crystal & space group & case & theory & result \\
\hline
tetragonal MgFeNi2C & P4/mmm & -1.5% strain applied along the [100] axis & MACE-MPA-0 (machine-learned potential) & total energy per atom referenced to zero strain 1.974 meV/atom; applied uniaxial stress (σ > 0 for tension) -3.852 GPa \\
CsKIn2O2 & Cm & +3.6% shear strain between [001] and [010] & DFT-r2SCAN & total energy per atom referenced to zero strain 1.822 meV/atom; σ$_{shear}$ 0.624 GPa \\
Bi$_{3}$SbSe$_{2}$Te$_{4}$ & R3m & +0.75% uniaxial strain along [1-100] & rVV10 & total energy per atom referenced to zero strain 0.274 meV/atom; applied uniaxial stress (σ > 0 for tension) 0.357 GPa \\
YSc$_{2}$InN$_{4}$ & Cmmm & +0.5% biaxial strain in the (001) plane & DFT-PBEsol & total energy per atom referenced to zero strain 0.691 meV/atom; average in-plane normal stress (+ tensile, − compressive) 1.983 GPa \\